crystal	system	theory	remark	result
interstitial H in amorphous InGaZnO4 (cooled at 3 K/ps)	mean over sites, Fermi level at the conduction band minimum, against ½H2	HISS	a learned potential made the glass; not checked against measurements	charged-state formation energy (q = +1) -0.37 eV; defect formation energy ΔEf(q = -1) with q = -1 limited to hydride geometries 0.82 eV
O interstitial near the amorphous Al2O3/amorphous InGa3Zn2O8 interface	0.9 Å into the amorphous InGa3Zn2O8 from interface 2, bonded to 1 Al + 1 Ga + 1 O at charge +2, bonded to 1 Ga + 1 In + 1 Zn at charge -2, Fermi level at the VBM of amorphous InGa3Zn2O8, against O2 molecules	HSE	one site in one model; includes a wider rearrangement of the stack; the defect moves or rebonds away from this site; not converged with the cell's size; its depth differs with its charge; not checked against measurements	ΔHf (q = -1) 3.13 eV; ΔHf (q = -2) 4.24 eV
HCOO adsorbed on Mo(110) precovered with 2.7 CH2CHCH2 per nm²	1.12 nm² cell	optB88-vdW//rev-vdW-DF2	the same calculation in rev-vdW-DF2 missed its lab check on clean surfaces	E_form (ref. H2O(g), CH4(g), H2(g)) -0.24 eV; E_ads − E_ads(clean surface), positive if weaker 0.02 eV
F_O defect in a-In-Ga-O (In/Ga = 2/1)	O site with bonds to Ga (1.86, 1.94 Å) and In (2.26 Å) before defect formation, εF at the CBM, μ = ½E(F2) and ½E(O2)	HSE06 (relaxed in HSE06)	a learned potential made the glass; not checked against measurements; one site in one model	charged-state formation energy (q = +1) -0.89 eV
Si(CH3)2(N(C(CH3)(NCH3))(CH3)) on Cu(111)	-	optB88-vdW//rev-vdW-DF2	the same calculation in rev-vdW-DF2 missed its lab check	formation energy referenced to gas-phase CH4, NH3, SiH4 and H2 3.21 eV
Co(PF3)3 adsorbed on the Co/Si-terminated CoSi2(110) surface	-	rev-vdW-DF2	this method missed its lab check	formation energy relative to Co(s), HF(g), PH3(g) and H2(g) -7.69 eV
a-In-Ga-Zn-O (In:Ga:Zn = 3:2:1) containing an Cl_i defect	site where the -1 charge state is a chloride anion, Cl coordinated to three In atoms at 2.47, 2.57 and 2.82 Å, EF at the conduction band edge, with respect to 1/2 Cl2	HISS	a learned potential made the glass; not checked against measurements; one site in one model	charged-state formation energy (q = -1) -0.96 eV
RuH adsorbed on Ru(0001)	-	optB88-vdW//rev-vdW-DF2	the same calculation in rev-vdW-DF2 missed its lab check	formation energy using bulk ruthenium and the gas-phase H2 molecule as references 0.93 eV
IrCp(CO) adsorbed on Si-terminated IrSi(011) (axes b < a < c)	-	optB88-vdW//rev-vdW-DF2	the same calculation in rev-vdW-DF2 missed its lab check; some starts fell apart, so it may be short-lived	formation energy relative to Ir(s), CH4(g), H2O(g) and H2(g) 6.50 eV
RhO(hfac) adsorbed on Rh(211)	hfac: hexafluoroacetylacetonate	rev-vdW-DF2	this method missed its lab check	formation energy referenced to solid Rh and gas-phase H2O, CH4, HF and H2 8.45 eV
F_O defect in a-In-Zn-O (In/Zn = 5/1)	O site, d(In–O) = 2.06, 2.13, 2.24 Å in the defect-free cell, EF = E_CBM, chemical potentials from ½F2 and ½O2	HSE06 (relaxed in HSE06)	a learned potential made the glass; not checked against measurements; one site in one model	charged-state formation energy (q = +1) -1.76 eV; charged-state formation energy (q = -1) 1.40 eV
atomic N adsorbed on Al-terminated θ-CuAl2(001)	-	rev-vdW-DF2	this method missed its lab check	formation energy w.r.t. NH3(g) + H2(g) -0.66 eV
Ta(N(CH3)2)2N adsorbed on N-terminated ε-TaN(10-11)	-	optB88-vdW//rev-vdW-DF2	the same calculation in rev-vdW-DF2 missed its lab check	formation energy relative to Ta(s), CH4(g), NH3(g) and H2(g) -1.26 eV
atomic Si adsorbed on Si-terminated TaSi2(10-12)	-	rev-vdW-DF2	this method missed its lab check	formation energy w.r.t. SiH4(g) + H2(g) -0.34 eV
near-interfacial C-site Si in the SiO2/4H-SiC(11-20) system	3.7 Å into the 4H-SiC from interface 2, at a site bonded to 4 Si, Fermi level at the VBM of 4H-SiC, against Si and graphite	HISS	one site in one model; not checked against measurements	ΔHf (q = 0) 4.08 eV
adsorbed Ni(CH3CH(CH3)NCHCNCH(CH3)CH3) fragment on the Si-terminated (111) facet of NiSi2	-	optB88-vdW//rev-vdW-DF2	the same calculation in rev-vdW-DF2 missed its lab check	formation energy relative to Ni(s), CH4(g), NH3(g) and H2(g) 6.17 eV